First-principles data

ScPt2Co in P4/mmm by SevenNet-l3i5 (machine-learned potential) → bulk elastic modulus 191 GPa
BaSrHgPb in F-43m by BEEF-vdW → bulk elastic modulus 24 GPa
WFe3 in P4/mmm by MACE-MPA-0 (machine-learned potential) → bulk elastic modulus 198 GPa
SrMnTeO6 in P312 by r²SCAN → bulk elastic modulus 110 GPa
GaAl5As4Sb2 in P3m1 by MACE-MPA-0 (machine-learned potential) → bulk elastic modulus 67 GPa
Co2LiSi in Fm-3m by BEEF-vdW → bulk elastic modulus 173 GPa
Re3Si in Fm-3m, with the lattice vectors of Ti3Si by MACE-MPA-0 (machine-learned potential) → bulk elastic modulus 244 GPa
Ti5WCo4 in P4/mmm, at 4 GPa by MACE-MPA-0 (machine-learned potential) → bulk elastic modulus 191 GPa
Hg2SnS2Te in I4/mmm by PET-MAD-S 1.6 (machine-learned potential) → bulk elastic modulus 50 GPa
RbCuF6 in R-3, with the lattice vectors of CsCuF6 by GGA-PBEsol → bulk elastic modulus 7 GPa
Li2SiTeO6 in R3 by PBE0+SOC → bulk elastic modulus 94 GPa
RbSc2TlSe4 in P-6m2 by PET-OMAD-S (machine-learned potential) → bulk elastic modulus 44 GPa
VWS3Se in P3m1 by r²SCAN+D3(BJ) → bulk elastic modulus 55 GPa
LiMn3C in Pm-3m by SevenNet-l3i5 (machine-learned potential) → bulk elastic modulus 183 GPa
Cs3RhClF5 in Cm by GGA-PBEsol → bulk elastic modulus 9 GPa
Sc3Ag3ReSe8 in R-3m by PET-OMat-S (machine-learned potential) → bulk elastic modulus 49 GPa
Ti2RhAl5 in C2/m by HSE → bulk elastic modulus 130 GPa
vanadyl phosphate in C2/c by r²SCAN → bulk elastic modulus 90 GPa
LaCu4Sn2 in I4/mcm, with the lattice vectors of SrCu4Sn2 by r²SCAN → bulk elastic modulus 91 GPa
BiSF in P63mc, with the lattice vectors of BiSeF by PET-MAD-S 1.6+D3(BJ) (machine-learned potential) → bulk elastic modulus 18 GPa
Hf3B2 in P4/mbm, on the lattice of Ta3B2 by GGA-PBEsol → bulk elastic modulus 275 GPa
Ca2MgCu2 in Immm by PET-OMat-S (machine-learned potential) → bulk elastic modulus 40 GPa
Ga5N2PAs2 in R3m by PET-MAD-S 1.6 (machine-learned potential) → bulk elastic modulus 95 GPa
Ca2InBi5 in I4/mmm by PET-OMat-S (machine-learned potential) → bulk elastic modulus 39 GPa
Y3Rh2Au in P4/mmm by PET-OMat-S (machine-learned potential) → bulk elastic modulus 98 GPa
Pb2LaBiO6 in C2/m by GGA-PBEsol → bulk elastic modulus 87 GPa
Mo8Co in I4/mmm by PET-OMat-S (machine-learned potential) → bulk elastic modulus 231 GPa
Pb5S4Se in I4/m by PET-OMat-S (machine-learned potential) → bulk elastic modulus 49 GPa
Mg4RhAu in Cmmm by PET-OMat-S (machine-learned potential) → bulk elastic modulus 61 GPa
ZrRhAl in P-62m by HSE → bulk elastic modulus 162 GPa
CuHgTlTe3 in Cm, on the lattice of CuHgInTe3 by r²SCAN → bulk elastic modulus 47 GPa
Al2Ga2Sb3As in P3m1 by GGA-PBEsol → bulk elastic modulus 56 GPa